Relaxed structures from a DFT study of atomic H adsorbed on Ru(0001) precovered with 1.9 Me-amd per nm²

They can include metastable forms and reference structures, such as a clean host or a free molecule. Learned potentials proposed many of the starting structures, and made any amorphous part.

A slab (C12H28N6Ru100), relaxed in rev-vdW-DF2 with the first 50 atoms held:
146
Lattice="13.5531 0 0 -6.7765 11.7373 0 0 0 25" pbc="T T F"
Ru 0 1.565 6
Ru 2.711 1.565 6
Ru 5.421 1.565 6
Ru 8.132 1.565 6
Ru 10.842 1.565 6
Ru -1.355 3.912 6
Ru 1.355 3.912 6
Ru 4.066 3.912 6
Ru 6.777 3.912 6
Ru 9.487 3.912 6
Ru -2.711 6.26 6
Ru 0 6.26 6
Ru 2.711 6.26 6
Ru 5.421 6.26 6
Ru 8.132 6.26 6
Ru -4.066 8.607 6
Ru -1.355 8.607 6
Ru 1.355 8.607 6
Ru 4.066 8.607 6
Ru 6.776 8.607 6
Ru -5.421 10.955 6
Ru -2.711 10.955 6
Ru 0 10.955 6
Ru 2.711 10.955 6
Ru 5.421 10.955 6
Ru 1.355 0.782 8.138
Ru 4.066 0.782 8.138
Ru 6.777 0.782 8.138
Ru 9.487 0.782 8.138
Ru 12.198 0.782 8.138
Ru 0 3.13 8.138
Ru 2.711 3.13 8.138
Ru 5.421 3.13 8.138
Ru 8.132 3.13 8.138
Ru 10.843 3.13 8.138
Ru -1.355 5.477 8.138
Ru 1.355 5.477 8.138
Ru 4.066 5.477 8.138
Ru 6.777 5.477 8.138
Ru 9.487 5.477 8.138
Ru -2.711 7.825 8.138
Ru 0 7.825 8.138
Ru 2.711 7.825 8.138
Ru 5.421 7.825 8.138
Ru 8.132 7.825 8.138
Ru -4.066 10.172 8.138
Ru -1.355 10.172 8.138
Ru 1.355 10.172 8.138
Ru 4.066 10.172 8.138
Ru 6.777 10.172 8.138
Ru -0.002 1.563 10.277
Ru 2.715 1.563 10.282
Ru 5.412 1.565 10.285
Ru 8.131 1.565 10.273
Ru 10.847 1.557 10.285
Ru -1.359 3.916 10.261
Ru 1.353 3.911 10.274
Ru 4.066 3.909 10.272
Ru 6.774 3.914 10.272
Ru 9.487 3.913 10.272
Ru -2.715 6.262 10.272
Ru -0.002 6.263 10.277
Ru 2.709 6.259 10.277
Ru 5.418 6.259 10.261
Ru 8.135 6.267 10.285
Ru -4.072 8.605 10.282
Ru -1.357 8.611 10.275
Ru 1.356 8.608 10.277
Ru 4.067 8.607 10.274
Ru 6.779 8.607 10.277
Ru -5.424 10.956 10.259
Ru -2.713 10.958 10.277
Ru 0.001 10.955 10.261
Ru 2.711 10.959 10.272
Ru 5.419 10.96 10.282
Ru 1.357 0.791 12.326
Ru 6.8 0.76 12.311
Ru 8.132 3.13 12.302
Ru 0.011 3.158 12.324
Ru 2.665 3.159 12.326
Ru 10.849 3.159 12.312
Ru -1.341 5.477 12.328
Ru 4.061 5.488 12.329
Ru 6.744 5.469 12.312
Ru -2.666 7.849 12.326
Ru 5.392 7.825 12.325
Ru -1.339 10.147 12.326
Ru 4.06 10.121 12.326
Ru -4.062 10.171 12.325
Ru 1.348 10.161 12.328
Ru 6.769 10.166 12.325
Ru 4.074 0.783 12.406
Ru 9.498 0.78 12.405
Ru 12.195 0.789 12.405
Ru 5.417 3.122 12.403
Ru 1.346 5.459 12.363
Ru 9.484 5.484 12.404
Ru -0.013 7.843 12.363
Ru 2.733 7.824 12.364
Ru 8.13 7.816 12.407
H 1.356 7.042 13.424
N 9.684 0.794 14.482
N 4.229 0.909 14.481
N 12.013 0.854 14.48
N 5.351 2.951 14.482
N 9.373 5.626 14.481
N 8.169 7.62 14.481
H 7.631 0.394 14.62
H 0.536 0.607 14.625
H 10.738 4.04 14.62
H 6.041 4.926 14.621
H 7.368 9.551 14.632
H -3.814 10.984 14.633
C 10.847 0.893 15.14
C 4.857 1.893 15.139
C 8.708 6.585 15.139
C 8.457 0.723 15.274
C -0.31 0.905 15.269
C 5.919 4.042 15.272
C 10.034 4.588 15.271
C 7.518 8.664 15.272
C -3.12 11.558 15.271
H -0.091 1.925 15.636
H 6.519 8.354 15.631
H -2.349 10.849 15.627
H 8.174 1.707 15.694
H 6.918 3.789 15.675
H 9.315 3.849 15.675
H 3.076 0.192 16.134
H 13.221 0.205 16.123
H 5.258 4.345 16.102
H 10.627 5.009 16.101
H 8.134 8.982 16.132
H 1.754 11.723 16.093
C 10.853 1.061 16.644
C 5.014 1.795 16.641
C 8.549 6.5 16.642
H 5.162 0.754 16.951
H 9.922 1.512 17.002
H 11.682 1.704 16.962
H 5.872 2.376 16.994
H 8.617 5.466 16.996
H 7.578 6.9 16.956
H 10.971 0.089 17.153
H 4.117 2.173 17.161
H 9.331 7.082 17.159

A slab (C12H28N6Ru100), relaxed in rev-vdW-DF2 with the first 50 atoms held:
146
Lattice="13.5531 0 0 -6.7765 11.7373 0 0 0 25" pbc="T T F"
Ru 0 1.565 6
Ru 2.711 1.565 6
Ru 5.421 1.565 6
Ru 8.132 1.565 6
Ru 10.842 1.565 6
Ru -1.355 3.912 6
Ru 1.355 3.912 6
Ru 4.066 3.912 6
Ru 6.777 3.912 6
Ru 9.487 3.912 6
Ru -2.711 6.26 6
Ru 0 6.26 6
Ru 2.711 6.26 6
Ru 5.421 6.26 6
Ru 8.132 6.26 6
Ru -4.066 8.607 6
Ru -1.355 8.607 6
Ru 1.355 8.607 6
Ru 4.066 8.607 6
Ru 6.776 8.607 6
Ru -5.421 10.955 6
Ru -2.711 10.955 6
Ru 0 10.955 6
Ru 2.711 10.955 6
Ru 5.421 10.955 6
Ru 1.355 0.782 8.138
Ru 4.066 0.782 8.138
Ru 6.777 0.782 8.138
Ru 9.487 0.782 8.138
Ru 12.198 0.782 8.138
Ru 0 3.13 8.138
Ru 2.711 3.13 8.138
Ru 5.421 3.13 8.138
Ru 8.132 3.13 8.138
Ru 10.843 3.13 8.138
Ru -1.355 5.477 8.138
Ru 1.355 5.477 8.138
Ru 4.066 5.477 8.138
Ru 6.777 5.477 8.138
Ru 9.487 5.477 8.138
Ru -2.711 7.825 8.138
Ru 0 7.825 8.138
Ru 2.711 7.825 8.138
Ru 5.421 7.825 8.138
Ru 8.132 7.825 8.138
Ru -4.066 10.172 8.138
Ru -1.355 10.172 8.138
Ru 1.355 10.172 8.138
Ru 4.066 10.172 8.138
Ru 6.777 10.172 8.138
Ru 0.002 1.566 10.279
Ru 2.708 1.564 10.282
Ru 5.419 1.566 10.27
Ru 8.139 1.57 10.287
Ru 10.836 1.559 10.279
Ru -1.353 3.917 10.283
Ru 1.359 3.911 10.264
Ru 4.059 3.912 10.273
Ru 6.775 3.914 10.278
Ru 9.478 3.909 10.277
Ru -2.713 6.267 10.277
Ru -0.001 6.264 10.266
Ru 2.708 6.266 10.272
Ru 5.423 6.265 10.27
Ru 8.129 6.264 10.266
Ru -4.067 8.597 10.29
Ru -1.362 8.607 10.274
Ru 1.353 8.608 10.284
Ru 4.067 8.61 10.275
Ru 6.775 8.608 10.276
Ru -5.422 10.961 10.272
Ru -2.718 10.958 10.271
Ru -0.006 10.96 10.265
Ru 2.71 10.958 10.268
Ru 5.419 10.96 10.264
Ru 6.753 0.757 12.313
Ru 12.2 0.787 12.328
Ru -0.021 3.16 12.325
Ru 2.719 3.183 12.326
Ru 5.403 3.162 12.314
Ru 10.887 3.162 12.323
Ru -1.355 5.451 12.332
Ru 4.072 5.476 12.34
Ru 6.746 5.478 12.321
Ru 9.509 5.452 12.316
Ru 0.007 7.848 12.35
Ru 5.401 7.829 12.332
Ru -4.072 10.177 12.31
Ru -1.332 10.183 12.314
Ru 1.341 10.163 12.323
Ru 4.069 10.158 12.329
Ru 6.75 10.181 12.314
Ru 1.363 0.788 12.41
Ru 4.059 0.789 12.41
Ru 9.477 0.785 12.407
Ru 8.138 3.128 12.401
Ru 1.361 5.461 12.362
Ru -2.724 7.83 12.404
Ru 2.726 7.832 12.361
Ru 8.134 7.828 12.406
H 1.369 7.031 13.425
N 1.553 0.823 14.486
N 3.882 0.85 14.486
N 9.326 0.924 14.482
N 8.27 3 14.472
N -2.917 7.963 14.476
N 8.306 7.955 14.477
H 13.057 0.419 14.644
H 7.717 5.018 14.585
H 3.751 10.948 14.649
H 5.949 0.544 14.651
H 6.262 7.537 14.686
H -0.871 7.561 14.685
C 2.716 0.934 15.141
C 8.741 1.935 15.135
C -4.082 8.105 15.122
C 0.32 0.819 15.271
C 5.114 0.921 15.268
C 7.796 4.143 15.253
C -1.69 8.003 15.273
C 7.077 7.999 15.268
C 3.085 11.559 15.281
H -1.39 9.038 15.523
H 6.763 9.035 15.498
H 0.022 1.837 15.584
H 5.359 1.96 15.559
H 6.792 3.971 15.684
H 2.288 10.887 15.65
H 10.461 0.18 16.136
H 8.5 4.416 16.059
H 0.392 0.168 16.161
H 5.074 0.291 16.175
H -1.779 7.413 16.201
H 7.167 7.43 16.21
C 2.715 1.183 16.635
C 8.601 1.866 16.641
C -4.084 8.473 16.591
H -4.968 9.071 16.841
H -3.194 9.059 16.848
H 1.808 1.711 16.946
H 3.574 1.794 16.93
H 8.408 0.837 16.968
H 7.776 2.493 16.996
H 9.522 2.206 17.143
H 2.766 0.237 17.201
H -4.092 7.579 17.237

A slab (C12H28N6Ru100), relaxed in rev-vdW-DF2 with the first 50 atoms held:
146
Lattice="13.5531 0 0 -6.7765 11.7373 0 0 0 25" pbc="T T F"
Ru 0 1.565 6
Ru 2.711 1.565 6
Ru 5.421 1.565 6
Ru 8.132 1.565 6
Ru 10.842 1.565 6
Ru -1.355 3.912 6
Ru 1.355 3.912 6
Ru 4.066 3.912 6
Ru 6.777 3.912 6
Ru 9.487 3.912 6
Ru -2.711 6.26 6
Ru 0 6.26 6
Ru 2.711 6.26 6
Ru 5.421 6.26 6
Ru 8.132 6.26 6
Ru -4.066 8.607 6
Ru -1.355 8.607 6
Ru 1.355 8.607 6
Ru 4.066 8.607 6
Ru 6.776 8.607 6
Ru -5.421 10.955 6
Ru -2.711 10.955 6
Ru 0 10.955 6
Ru 2.711 10.955 6
Ru 5.421 10.955 6
Ru 1.355 0.782 8.138
Ru 4.066 0.782 8.138
Ru 6.777 0.782 8.138
Ru 9.487 0.782 8.138
Ru 12.198 0.782 8.138
Ru 0 3.13 8.138
Ru 2.711 3.13 8.138
Ru 5.421 3.13 8.138
Ru 8.132 3.13 8.138
Ru 10.843 3.13 8.138
Ru -1.355 5.477 8.138
Ru 1.355 5.477 8.138
Ru 4.066 5.477 8.138
Ru 6.777 5.477 8.138
Ru 9.487 5.477 8.138
Ru -2.711 7.825 8.138
Ru 0 7.825 8.138
Ru 2.711 7.825 8.138
Ru 5.421 7.825 8.138
Ru 8.132 7.825 8.138
Ru -4.066 10.172 8.138
Ru -1.355 10.172 8.138
Ru 1.355 10.172 8.138
Ru 4.066 10.172 8.138
Ru 6.777 10.172 8.138
Ru 0.004 1.569 10.278
Ru 2.712 1.56 10.284
Ru 5.416 1.564 10.28
Ru 8.136 1.565 10.281
Ru 10.836 1.559 10.282
Ru -1.351 3.914 10.279
Ru 1.356 3.913 10.27
Ru 4.061 3.913 10.263
Ru 6.775 3.919 10.281
Ru 9.487 3.915 10.262
Ru -2.713 6.258 10.267
Ru 0 6.257 10.266
Ru 2.708 6.265 10.276
Ru 5.43 6.258 10.28
Ru 8.125 6.261 10.282
Ru -4.068 8.602 10.274
Ru -1.358 8.603 10.282
Ru 1.354 8.611 10.271
Ru 4.06 8.611 10.275
Ru 6.777 8.61 10.269
Ru -5.424 10.958 10.271
Ru -2.719 10.965 10.278
Ru 0.001 10.954 10.265
Ru 2.719 10.962 10.281
Ru 5.42 10.954 10.269
Ru 6.775 0.798 12.32
Ru 12.223 0.81 12.318
Ru 5.421 3.135 12.321
Ru 8.136 3.128 12.322
Ru -0.011 3.155 12.328
Ru 2.71 3.18 12.325
Ru 10.861 3.153 12.33
Ru -1.355 5.471 12.343
Ru 1.366 5.485 12.342
Ru 4.037 5.484 12.328
Ru 9.533 5.452 12.322
Ru -2.694 7.815 12.324
Ru 2.706 7.795 12.325
Ru 5.383 7.835 12.317
Ru -4.059 10.133 12.317
Ru -1.365 10.154 12.343
Ru 1.328 10.159 12.338
Ru 6.776 10.173 12.31
Ru 1.365 0.785 12.402
Ru 4.057 0.788 12.409
Ru 9.493 0.777 12.414
Ru 6.783 5.485 12.412
Ru -0.008 7.804 12.363
Ru 8.13 7.817 12.398
Ru 4.063 10.174 12.399
H -0.008 9.383 13.447
N 9.615 0.594 14.491
N 1.526 0.796 14.477
N 3.854 0.776 14.487
N 6.885 5.674 14.49
N 8.081 7.672 14.474
N 3.959 10.289 14.474
H 5.918 0.436 14.628
H 13.012 0.463 14.603
H 5.522 4.091 14.647
H 5.268 8.655 14.602
H -4.713 9.623 14.598
H 8.95 2.573 14.652
C 2.687 0.846 15.142
C 7.545 6.642 15.141
C 3.337 11.27 15.14
C -4.836 8.737 15.247
C 4.552 9.199 15.246
C 5.078 0.716 15.287
C 0.287 0.798 15.253
C 9.075 1.688 15.297
C 6.215 4.653 15.295
H 0.026 1.807 15.621
H -3.828 8.451 15.602
H 3.796 8.467 15.585
H 8.082 1.443 15.72
H 5.326 1.692 15.743
H 6.929 3.927 15.727
H 0.328 0.096 16.106
H 9.756 1.978 16.117
H 5.611 5.093 16.108
H 8.101 9.053 16.108
H 5.123 9.567 16.118
H -1.755 11.686 16.079
C 2.677 0.989 16.648
C 7.695 6.57 16.645
C 3.19 11.172 16.643
H 3.581 1.493 17.006
H 1.813 1.575 16.981
H 7.684 5.533 16.996
H 8.639 7.023 16.967
H 3.107 10.128 16.963
H 2.295 11.7 16.988
H 2.626 0.004 17.143
H 6.875 7.105 17.155
H 4.058 11.615 17.162

A slab (C12H28N6Ru100), relaxed in rev-vdW-DF2 with the first 50 atoms held:
146
Lattice="13.5531 0 0 -6.7765 11.7373 0 0 0 25" pbc="T T F"
Ru 0 1.565 6
Ru 2.711 1.565 6
Ru 5.421 1.565 6
Ru 8.132 1.565 6
Ru 10.842 1.565 6
Ru -1.355 3.912 6
Ru 1.355 3.912 6
Ru 4.066 3.912 6
Ru 6.777 3.912 6
Ru 9.487 3.912 6
Ru -2.711 6.26 6
Ru 0 6.26 6
Ru 2.711 6.26 6
Ru 5.421 6.26 6
Ru 8.132 6.26 6
Ru -4.066 8.607 6
Ru -1.355 8.607 6
Ru 1.355 8.607 6
Ru 4.066 8.607 6
Ru 6.776 8.607 6
Ru -5.421 10.955 6
Ru -2.711 10.955 6
Ru 0 10.955 6
Ru 2.711 10.955 6
Ru 5.421 10.955 6
Ru 1.355 0.782 8.138
Ru 4.066 0.782 8.138
Ru 6.777 0.782 8.138
Ru 9.487 0.782 8.138
Ru 12.198 0.782 8.138
Ru 0 3.13 8.138
Ru 2.711 3.13 8.138
Ru 5.421 3.13 8.138
Ru 8.132 3.13 8.138
Ru 10.843 3.13 8.138
Ru -1.355 5.477 8.138
Ru 1.355 5.477 8.138
Ru 4.066 5.477 8.138
Ru 6.777 5.477 8.138
Ru 9.487 5.477 8.138
Ru -2.711 7.825 8.138
Ru 0 7.825 8.138
Ru 2.711 7.825 8.138
Ru 5.421 7.825 8.138
Ru 8.132 7.825 8.138
Ru -4.066 10.172 8.138
Ru -1.355 10.172 8.138
Ru 1.355 10.172 8.138
Ru 4.066 10.172 8.138
Ru 6.777 10.172 8.138
Ru -0.003 1.57 10.276
Ru 2.718 1.563 10.28
Ru 5.414 1.567 10.282
Ru 8.128 1.565 10.265
Ru 10.842 1.565 10.27
Ru -1.357 3.916 10.265
Ru 1.349 3.916 10.278
Ru 4.066 3.916 10.27
Ru 6.775 3.907 10.279
Ru 9.484 3.908 10.275
Ru -2.71 6.261 10.26
Ru 0.004 6.265 10.281
Ru 2.71 6.258 10.27
Ru 5.417 6.262 10.269
Ru 8.128 6.27 10.281
Ru -4.071 8.606 10.283
Ru -1.352 8.606 10.283
Ru 1.347 8.601 10.28
Ru 4.07 8.611 10.279
Ru 6.778 8.601 10.281
Ru -5.424 10.955 10.261
Ru -2.712 10.96 10.283
Ru -0.002 10.957 10.261
Ru 2.714 10.956 10.275
Ru 5.422 10.954 10.265
Ru 1.326 0.788 12.325
Ru 6.823 0.756 12.319
Ru -0.005 3.115 12.325
Ru 2.675 3.138 12.318
Ru 8.147 3.136 12.324
Ru 6.787 5.443 12.318
Ru 9.498 5.448 12.324
Ru -1.4 5.454 12.32
Ru 4.065 5.479 12.31
Ru -2.712 7.823 12.321
Ru 2.734 7.851 12.318
Ru -4.066 10.176 12.323
Ru -1.352 10.17 12.322
Ru 1.375 10.196 12.324
Ru 4.053 10.185 12.325
Ru 6.777 10.223 12.32
Ru 4.071 0.792 12.411
Ru 9.47 0.764 12.37
Ru 12.226 0.776 12.37
Ru 5.417 3.122 12.4
Ru 10.835 3.153 12.371
Ru 1.349 5.483 12.4
Ru 0.006 7.816 12.414
Ru 5.432 7.826 12.402
Ru 8.122 7.827 12.412
H 10.842 1.565 13.415
N 4.169 0.975 14.489
N 5.37 2.97 14.476
N 1.248 5.601 14.476
N 0.123 7.639 14.49
N 7.916 7.811 14.489
N 5.589 7.851 14.476
H 2.565 3.972 14.607
H 6.125 4.923 14.608
H -3.584 7.418 14.639
H 3.521 7.522 14.606
H -0.548 9.617 14.642
H -3.979 11.136 14.64
C 4.833 1.94 15.141
C 0.626 6.581 15.142
C 6.749 7.899 15.142
C 1.846 4.514 15.249
C 6.01 4.032 15.251
C -4.416 7.737 15.29
C 4.349 7.867 15.251
C -0.416 8.736 15.293
C -3.284 11.694 15.291
H 7.02 3.745 15.598
H 1.093 3.779 15.589
H 4.089 8.882 15.603
H -1.404 8.491 15.724
H -4.141 8.717 15.723
H -2.575 10.964 15.722
H 2.888 0.399 16.103
H 5.399 4.341 16.119
H 2.414 4.886 16.121
H 9.059 6.992 16.101
H 4.388 7.179 16.116
H 0.27 9.035 16.105
C 4.987 1.863 16.644
C 0.482 6.484 16.645
C 6.739 8.066 16.646
H 4.955 0.827 16.995
H 5.943 2.296 16.962
H 0.375 5.44 16.96
H -0.399 7.031 16.996
H 7.648 8.564 16.997
H 5.881 8.668 16.967
H 4.182 2.415 17.159
H 1.363 6.902 17.162
H 6.673 7.09 17.157
